Computed values

When the tin–magnesium complex (Sn_C–Mg_C) in C [#227] (charge +2, spin 1, about C3v symmetry, nucleus: C with 4 C at 1.50 to 1.55 Å, 1.5 Å from the atom with the most spin, mean of 3 alike) is calculated with PBEsol on HSE06 geometries (remark: probably depends on the cell's size), the isotropic ¹³C hyperfine coupling constant is -2.92 MHz, the dipolar part of the ¹³C hyperfine interaction, (A∥ − A_iso)/2 is 0.70 MHz and the atomic spin population (Voronoi partitioning) is 0.008 electrons.
We ran HSE06 on the magnesium–beryllium complex (Mg_Si–Be_Si) in 4H-SiC (4H polytype, charge 0, spin 1, on the hexagonal site of Si and the hexagonal site of Si, about C1 symmetry, nucleus: C with 3 Si at 1.86 to 1.90 Å, 5.52 Å from the atom with the most spin) (remark: may be spin-contaminated) and found that its isotropic ¹³C hyperfine coupling constant is -22.5 MHz, its dipolar part of the ¹³C hyperfine interaction, (A∥ − A_iso)/2 is -15.2 MHz, its atomic spin population (Voronoi partitioning) is -0.327 electrons, its s contribution to the site's PAW-sphere spin magnetisation is -0.012 electrons and its integrated p spin density inside the atomic PAW sphere is -0.172 electrons.